First-principles data

When Sn₃ZrO₈ in Pmmm, No. 47 is calculated with DFT-PBEsol, the lowest optical phonon at the zone centre (negative if imaginary) is 72.17 cm⁻¹, the mean lattice thermal conductivity at 300 K is 27.38 W/(m K) and the mean lattice thermal conductivity at 300 K with a single isotope of each element is 28.33 W/(m K).
When Cs2SnCd2Te4 in C2/m is calculated with DFT (r2SCAN), the volume is 38.9 Å³/atom.
When InIrFeTi in F-43m, No. 216 is calculated with DFT (r2SCAN), the highest zone-centre vibration of the computed cell is 278.1 cm⁻¹.
When Ni₂LuSi₂ in I4/mmm, No. 139 is calculated with hybrid DFT (HSE06), the calculated band gap is 0.00 eV.
We ran DFT (LDA) on GaSnCsF₆ in P1, No. 1 (uniaxial strain ε = -1.2% along [001]) and found that its energy relative to the unstrained cell is 0.104 meV/atom and its uniaxial stress, positive in tension is -0.150 GPa.
When V₂O₅ in P-1, No. 2 (6 GPa) is calculated with EV93, the calculated band gap is 1.54 eV. As measured, V2O5 (Pmmn) at ambient pressure has a band gap of 2.1 eV.
When NbTiN in P4/nmm, No. 129 is calculated with DFT-PBEsol, the volume is 12.5 Å³/atom.
When CoRuHfSc in F-43m, No. 216 is calculated with MACE-MPA-0 (machine-learned potential), the shear modulus (Hill average) is 76.07 GPa, the Young's modulus (Hill average) is 196.1 GPa, the elastic constant C11 is 276.7 GPa, the elastic constant C12 is 94.29 GPa, the elastic constant C44 is 67.37 GPa and the Poisson's ratio (Hill average) is 0.289.
We ran DFT-PBEsol on InCoFeV in F-43m, No. 216 (remark: not the ground state) and found that its density is 9.040 g/cm³, its mean distance to the nearest neighbour is 2.558 Å, its lattice constant a is 5.907 Å and its mean distance from the In site to its 8 nearest neighbours is 2.558 Å.
We ran DFT (LDA) on AuCs in Fm-3m, No. 225 (remark: without LO-TO splitting) and found that its top optical phonon is 63 cm-1.
We ran hybrid DFT (HSE06) on ZnBaGe in P6₃/mmc, No. 194 (+2.4% isotropic strain within the (0001) plane) and found that its calculated band gap is 0.00 eV.
When GaIn₂Te₃ in P-3m1, No. 164 is calculated with PET-MAD-S 1.6 (machine-learned potential) (remark: without LO-TO splitting), the top optical phonon is 125 cm-1.
We ran hybrid DFT (HSE06) on MnNb₃Ta₂ in R-3m, No. 166 and found that its elastic constant C33 is 325.3 GPa, its elastic constant C44 is 96.67 GPa, its Poisson's ratio (Hill average) is 0.315, its longitudinal speed of sound in a polycrystal is 5.349 km/s, its transverse speed of sound in a polycrystal is 2.781 km/s and its elastic Debye temperature is 359.4 K.
When ordered La₂GaSi₂.₅Ge₀.₅ in C2, No. 5 is calculated with DFT-PBEsol, the volume is 21.6 Å³/atom.
We ran DFT-PBEsol on Co₆MoTa in P4/mmm, No. 123 and found that its phonon-limited resistivity at 300 K is 14.2 μΩ cm.
We ran DFT-PBEsol on RuHf₃ in Immm, No. 71 and found that its volume is 18.9 Å³/atom.
When CaNb2O6 in C2/m (on the lattice of SrNb2O6) is calculated with vdW-DF-C09, the calculated smallest direct gap is 3.493 eV.
We ran DD-RSH-CAM on CsRbSeF6 in P3m1 and found that its calculated smallest direct gap is 8.699 eV.
When WPtRh in P4/nmm (on the lattice of WPtCu) is calculated with GAM, the density of states within about 0.2 eV of the Fermi level is 1.316 states/eV per atom.
We ran DFT-PBEsol on SnHfPd₆ in Fm-3m, No. 225 and found that its bulk modulus is 194 GPa.
We ran MACE-MPA-0 (machine-learned potential) on RuMoV₂ in P4/mmm, No. 123 and found that its volume is 14.2 Å³/atom.
When PbNa₂GeSe₄ in Cm, No. 8 (+1.5% isotropic strain within the (010) plane) is calculated with DFT-PBEsol, the lowest optical phonon at the zone centre (negative if imaginary) is 24.51 cm⁻¹.
We ran PET-MAD-S 1.6 (machine-learned potential) on RhCuMo₂ in P4/mmm, No. 123 and found that its elastic constant C44 is 106.1 GPa and its Poisson's ratio (Hill average) is 0.391.
We ran rVV10 on AsSBr in P21/m and found that its lowest optical phonon at the zone centre (negative if imaginary) is 31.78 cm⁻¹.
We ran hybrid DFT (HSE06) on ordered Mg₀.₄Zn₀.₂Cd₀.₄O in Imm2, No. 44 and found that its calculated band gap is 2.21 eV.
We ran SevenNet-0 (machine-learned potential) on ordered Ga₀.₅Al₀.₅AsSb₂ in Cm, No. 8 and found that its lowest optical phonon at the zone centre (negative if imaginary) is -63.85 cm⁻¹.
When AgYS₂ in Pmm2, No. 25 is calculated with optB88-vdW, the calculated band gap is 0.00 eV.
When In₂SiS in R-3m, No. 166 is calculated with DFT-PBEsol, the volume is 21.3 Å³/atom.
We ran SevenNet-0 (machine-learned potential) on LaLu3Se4F4 in Imm2 (remark: without LO-TO splitting) and found that its top optical phonon is 363 cm-1.
When D022 Ni₃W is calculated with DFT-PBEsol (remark: doubtful), the Drude plasma energy (along c) is 2.610 eV.
We ran DFT (r2SCAN) on Na3CuAgAuC6 in Cm and found that its energy of formation is 0.22 eV/atom.
When ordered Si₀.₅Sn₀.₅ in Imm2, No. 44 (-4.5% strain along [001], no Poisson relaxation) is calculated with GFN1-xTB (tight binding), the energy relative to the unstrained cell is 15.63 meV/atom and the uniaxial stress, positive in tension is -3.910 GPa.